DFT results

| formula | symmetry | case | functional | remark | result |
|---|---|---|---|---|---|
| Hf3NbCN3 | Amm2 | under biaxial strain of -1% in the (001) plane | r²SCAN | - | unit-cell edge length a 3.167 Å; unit cell dimension b 6.347 Å; lattice parameter c 9.099 Å; ρ_calc 12.39 g/cm³; average nearest-neighbor distance 2.221 Å; distance from carbon to the closest atom in its first coordination shell 2.200 Å |
| Y2Ag2MgGa2 | P1 | chemically ordered, Cm | HSE06 | - | theoretical band-gap energy 0.00 eV |
| ZrPtAl | P-62m | uniaxial strain ε = -2% along [1-100] | HSE12s+SOC | doubtful: the average over energy may be far from the value at the Fermi level itself, and can even change the other way | density of states within about 0.2 eV of the Fermi energy 0.537 states/eV per atom |
| CsSrCO3F | P-6m2 | - | PBEsol | - | volume per atom 17.2 Å^3/atom |
| Ca4Ti3O10 | I4/mmm | at 5 GPa | r²SCAN | - | conduction-band effective mass 0.62 mₑ |
| W3OsS4 | P-1 | - | r²SCAN | - | ρ_calc 11.21 g/cm³; average nearest-neighbor distance 2.363 Å; unit-cell edge length a 6.356 Å; unit cell dimension b 6.409 Å; lattice parameter c 6.498 Å; Os-site bond length averaged over the 6 nearest neighbours 2.458 Å |
| CoAl2SO8 | Cmmm | - | r²SCAN | - | magnetization M 0.08 Bohr magnetons per atom |
| CuMnO2 | P-1 | uniaxial strain ε = +1% along [100] | PBEsol+DMFT | - | largest long-lived d-shell local moment in the paramagnetic state 3.917 Bohr magnetons; maximum equal-time d-shell moment 3.991 Bohr magnetons |